Calculated properties

ZrO₂:Sr (Pca2₁, 6.25% cation-site substitution, 3.12% of O sites vacant for charge balance), (001) film, equibiaxial strain -2%, one SQS realization, cell contents Zr₃₀Sr₂O₆₂; r2SCAN+rVV10; effective coordination number of Sr: 6.1; mean bond length of strontium atoms: 2.442 Å; effective coordination number of Zr: 6.5; mean bond length of zirconium atoms: 2.125 Å; effective coordination number of O: 3.3; mean bond length of oxygen atoms: 2.127 Å
Si(100)-(2×1):Cl with one Cl on each dimer atom, etch step (*Si)2(*SiCl)GeCl + Cl(g) → Ge-Cl-Si, with the radical bridging the two atoms whose bond has parted (Cl• breaking the Ge-Si dimer bond, from the Ge side; Ge in place of the reacting Si atom), 1.18 nm² supercell; RPBE//r2SCAN+rVV10 (remark: not checked against measurements; without the halogen atom's spin-orbit coupling); E_ads before reaction (negative = bound): -0.16 eV
gas-phase dissociative electron attachment e⁻ + TeH(SMe) → TeH⁻ + SMe; r2SCAN-D4//ωB97X-D3(BJ) (remark: not checked against measurements); 0 K thermochemical threshold energy: 0.02 eV
reaction CO* → C* + O* on Si-terminated C54-TiSi2(111) precovered with 13.2 Si per nm², supercell area of 1.36 nm²; optB88-vdW//rev-vdW-DF2 (remark: the same calculation in rev-vdW-DF2 missed its lab check on clean surfaces' barriers; the surface itself rearranges; the search may have missed a lower arrangement of the layer; the clean surface's value is doubtful); change in transition-state energy from the clean surface, with both energies relative to the gas: -0.21 eV
free pair of neutral titanium and thallium atoms, lowest-lying state found, measured from the free-atom dissociation limit; scalar-relativistic Hartree-Fock (remark: not checked against measurements); interatomic potential at 0.7 Å: 762.0 eV; interatomic potential at 0.8 Å: 456.4 eV; interatomic potential at 0.9 Å: 286.0 eV
CHCHCHC_ads → CCHCHC_ads + H_ads on aluminum-terminated theta-phase CuAl₂(001); rev-vdW-DF2 (remark: this method missed its lab check); activation energy from the adsorbed reactant: 1.33 eV
single Mn atom on freestanding monolayer 1H-TaS₂ with a V_Ta defect, where the atom settles on the sheet; rev-vdW-DF2; q_Bader(Mn): 0.84 e; Hirshfeld atomic spin moment, Mn: 0.00 Bohr magnetons; net magnetic moment (spin): 0 Bohr magnetons; shortest Mn-S distance: 2.35 Å; shortest Mn-Ta distance: 3.25 Å
CHNCH on tetragonal MoSi₂(112) with Si termination; rev-vdW-DF2 (remark: this method missed its lab check; the surface itself rearranges); E_f [CH₄(g)/NH₃(g)/H₂(g) reference]: 3.29 eV